Computed values

Formula & Space group & System & Theory & Result \\
\hline
RuCoGa2 & Fm-3m & neutral Ru-on-Ga antisite, 32-atom cell & DFT (PBEsol) & mean density of states in a window of roughly ±0.4 eV centred on EF 0.570 states/eV per atom; spin polarisation in the vicinity of the Fermi level -8.96 %; M_tot per cell 2.287 μB; largest single-site spin moment (m_max) 1.276 μB \\
ordered Ge0.5Si0.5O2(001) slab & P2_1/c, no. 14 & t_film = 7.0 Å & HSE06@PBE & calculated band gap 4.88 eV \\